First-principles data

According to LAK, a sheet of Bi2Sb2TeSe5 has an electron affinity of 4.71 eV.

At the DFT-PBE level, the (11-20) surface of GaAl3O6 [R-3] (9.7 Å film) shows an electron affinity of 4.18 eV.